Within PET-OMAD-S+D3(BJ) (machine-learned potential), ordered Ga0.75Al0.25P in P-4m2 is found to have a bulk elastic modulus of 85 GPa.
Within MACE-MPA-0 (machine-learned potential), Ba3ZrSn2O9 in Cmmm is found to have a bulk elastic modulus of 136 GPa.